DFT results

At the Stillinger-Weber (force field) level, zincblende ZnS (uniaxial [111] strain of +2%, laterally clamped) shows a lowest optical-branch frequency at the BZ center (negative for an imaginary mode) of 463.9 cm^-1.